{"compound": "KNaZn2As2", "space_group": "P-3m1", "method": "MN15-L", "theoretical direct band gap [eV]": 0.998}
{"compound": "AlSiCN", "space_group": "P3m1", "method": "HSE06", "theoretical direct band gap [eV]": 5.389}